Simulation summary

formula	symmetry	theory	result
KTl5Br6	C2/m	r2SCAN+rVV10	valence-band hole effective mass at an angle of 29° to c 0.54 m_e; hole effective mass at 29° from the a* axis 0.73 m_e; effective mass of holes in the b direction 1.3 m_e
Sr2GaIrO6	P21/c	r²SCAN	effective hole mass along a direction tilted 7° from the normal to the a–b plane 4.3 m_e; hole effective mass at 7° from the a axis 5.7 m_e; effective mass of holes in the b direction 6.2 m_e
CaYSe2F	P4/nmm	r²SCAN	hole effective mass in the ab plane 0.72 m_e
Al2AsSe4	P4/nnc	r2SCAN+rVV10	hole effective mass in the ab plane 1.2 m_e; hole effective mass along the c axis 4.4 m_e